r²SCAN predicts that ZrZn3 [P63/mmc] has a modulus of rigidity (G) of 43 GPa and an elastic modulus (E) of 114 GPa.
r²SCAN gives LuPt7 [Fm-3m] a modulus of rigidity (G) of 66 GPa and an elastic modulus (E) of 180 GPa.
r2SCAN+rVV10 predicts that Na7TlCl8 (sodium thallium chloride) [P4/mmm] has a modulus of rigidity (G) of 15 GPa and an elastic modulus (E) of 38 GPa.
GGA-PBEsol gives rock-salt HfN [Fm-3m] a modulus of rigidity (G) of 167 GPa and an elastic modulus (E) of 419 GPa. As measured, HfN (Fm-3m) has a shear modulus of 174 GPa (rock salt) and a Young's modulus of 420 GPa (ceramic, 298 K, stoichiometric, porosity unknown).